Experimentally, PbS (Fm-3m) has a cohesive energy of 574.2 kJ/mol, or 2.976 eV per atom (298.15 K, atomisation enthalpy at 298 K). Experimentally, PbS (cubic, Fm-3m) has a density of 7.6 g/cm³ (298 K). According to r2SCAN+rVV10, PbS (lead sulphide) (C2/c) has a calculated density of 7.45 g/cm3, a signed distance to the hull of all other phases (positive above) of 39 meV per atom and an E_coh of 3.72 eV/atom.

According to r2SCAN, ScCoRhIn (F-43m) has a calculated density of 8.37 g/cm3, an E_coh of 4.69 eV/atom and a N(EF) of 0.337 per eV per atom.

When Hf3N4 (I-43d) is measured, the density is 13.06 g/cm³ (cubic (c-Hf3N4)). According to r2SCAN, cubic hafnium(IV) nitride has a calculated density of 13.02 g/cm3, a signed distance to the hull of all other phases (positive above) of 87 meV per atom and an E_coh of 7.25 eV/atom.

According to r2SCAN, Ca3BiCuTi3O12 (P1) has a calculated density of 5.36 g/cm3, a signed distance to the hull of all other phases (positive above) of 46 meV per atom and an E_coh of 5.82 eV/atom.